Ti2VCoIr2Al2 (#115) by r2SCAN → magnetic moment 0.50 Bohr magnetons per atom
Y4PtPTe2 (#10) by r²SCAN+rVV10 → ΔEf -1.58 eV atom⁻¹
Sr4ZrN4 (#2) by r2SCAN → C24 9.4 GPa, C25 -3.6 GPa, C26 0.4 GPa, C34 13.7 GPa, C35 -11.7 GPa, C36 8.7 GPa
Au9In4 (P-43m) by r2SCAN → Au-5d N(EF) per eV per Au atom 0.038, In-5s N(EF) per eV per In atom 0.055, In-5p N(EF) per eV per In atom 0.17
Ni2Zn (#164) by r2SCAN → unscreened Drude plasma energy 3.42 eV, lowest principal unscreened plasma frequency 3.36 eV, lowest plasmon frequency 14.41 eV, localised surface plasmon Q factor (−ε1/ε2) for 633 nm light 0.43, αs (opaque sample) 37 %, VLT (10 nm film) 27 %
GdCoB4 (#55) by r2SCAN → electronic density of states at the Fermi level N(EF) 0.054 per eV per atom
Y2RuSn (#123) by r2SCAN → Y–Ru nearest-neighbor distance 2.93 Å, Y–Sn nearest-neighbor distance 3.38 Å
sodium lanthanum sulfate (NaLa(SO4)2) (#2) by r2SCAN → hole eff. mass (b direction) 2.6 m_0, hole eff. mass (11° from [101]) 11 m_0